Computed values

1. ordered Ta0.5Nb0.5Ga3 [Cmme]: MACE-MPA-0 (machine-learned potential) formation energy -0.25 eV per atom
2. In4NAs2Sb [Pmm2]: r2SCAN formation energy -0.10 eV per atom
3. MgScGe2 [Amm2]: PBE (remark: doubtful: it includes the strain energy of another functional's geometry) formation energy -0.43 eV per atom
4. Hf3Se5Te [R3]: LDA (remark: doubtful: it includes the strain energy of another functional's geometry) formation energy -1.27 eV per atom